First-principles data

Task: estimate the r2SCAN0 result for FeSi15(CN2)8N16 [P1, #1] (remark: the magnetic order is undecided).
Answer: maximum local moment m_max 3.74 μB and μ_0M_s 0.06 T

Q: What does r2SCAN give for Mn2Pd6Cu [Immm, #71]?
A: The maximum local moment m_max is 4.13 μB, the μ_0M_s is 0.00 T, the unsigned degree of spin polarisation at E_F is 0.00 % and the magnetic energy difference ΔE = E_other − E_FM (lowest-energy other order) is -79 meV per magnetic atom.

Task: estimate the PBE0 result for CuHf15O32 [P1, #1] (remark: the magnetic order is undecided).
Answer: maximum local moment m_max 1.07 μB and μ_0M_s 0.07 T

Q: What does r2SCAN+U give for Zn2V3O8 [P63mc, #186] (remark: the magnetic order is undecided)?
A: The maximum local moment m_max is 0.81 μB, the μ_0M_s is 0.26 T and the magnetic energy difference ΔE = E_other − E_FM (lowest-energy other order) is 1 meV per magnetic atom.

Q: What does r2SCAN give for PrFeGe3 [I4mm, #107] (remark: 4f moments left out)?
A: The maximum local moment m_max is 1.55 μB, the μ_0M_s is 0.13 T, the unsigned degree of spin polarisation at E_F is 8 % and the magnetic energy difference ΔE = E_other − E_FM (lowest-energy other order) is 31 meV per magnetic atom.

Q: What does r2SCANh give for Y7ZrNb8O32 [P1] (remark: the magnetic order is undecided)?
A: The maximum local moment m_max is 0.41 μB and the μ_0M_s is 0.02 T.

Task: estimate the r2SCAN+U result for Ra2VO4 [I4/mmm, #139].
Answer: maximum local moment m_max 0.79 μB, μ_0M_s 0.00 T and magnetic energy difference ΔE = E_other − E_FM (lowest-energy other order) -44 meV per magnetic atom

Q: What does r2SCAN give for CaFe5As3 [P21/m, #11]?
A: The maximum local moment m_max is 3.15 μB, the μ_0M_s is 0.31 T, the unsigned degree of spin polarisation at E_F is 15 % and the magnetic energy difference ΔE = E_other − E_FM (lowest-energy other order) is -56 meV per magnetic atom.

Task: estimate the r2SCAN result for Sc6Zr2N [C2/c, #15].
Answer: maximum local moment m_max 0.23 μB, μ_0M_s 0.18 T, unsigned degree of spin polarisation at E_F 6 % and magnetic energy difference ΔE = E_other − E_FM (lowest-energy other order) 5 meV per magnetic atom

Q: What does r2SCAN give for Y2Co2Si2C [C2/m, #12]?
A: The maximum local moment m_max is 0.63 μB, the μ_0M_s is 0.00 T, the unsigned degree of spin polarisation at E_F is 0.00 % and the magnetic energy difference ΔE = E_other − E_FM (lowest-energy other order) is -14 meV per magnetic atom.

Task: estimate the r2SCAN+U result for SnW12Mo11O48 [Cmmm].
Answer: maximum local moment m_max 1.73 μB, μ_0M_s 0.63 T and magnetic energy difference ΔE = E_other − E_FM (lowest-energy other order) 4 meV per magnetic atom

Q: What does r2SCAN+U give for Mg6VO8 [Fm-3m, #225] (remark: the magnetic order is undecided)?
A: The maximum local moment m_max is 0.80 μB, the μ_0M_s is 0.08 T and the magnetic energy difference ΔE = E_other − E_FM (lowest-energy other order) is 0.0 meV per magnetic atom.

Q: What does r2SCAN give for Sm11Mg9Ni4 [Cmmm, #65] (remark: 4f moments left out; the magnetic order is undecided)?
A: The maximum local moment m_max is 0.18 μB, the μ_0M_s is 0.00 T, the unsigned degree of spin polarisation at E_F is 0.00 % and the magnetic energy difference ΔE = E_other − E_FM (lowest-energy other order) is -2 meV per magnetic atom.

Q: What does r2SCAN give for Bi3CuNb12O36 [P1, #1] (remark: the magnetic order is undecided)?
A: The maximum local moment m_max is 0.92 μB, the μ_0M_s is 0.03 T and the magnetic energy difference ΔE = E_other − E_FM (lowest-energy other order) is 0.0 meV per magnetic atom.

Q: What does r2SCAN give for Ti3InO [Pm-3m, #221] (remark: the magnetic order is undecided)?
A: The maximum local moment m_max is 0.62 μB, the μ_0M_s is 0.49 T, the unsigned degree of spin polarisation at E_F is 15 % and the magnetic energy difference ΔE = E_other − E_FM (lowest-energy other order) is 4 meV per magnetic atom.

Task: estimate the r2SCAN result for SrNi3 [R-3m].
Answer: maximum local moment m_max 0.54 μB, μ_0M_s 0.20 T and unsigned degree of spin polarisation at E_F 58 %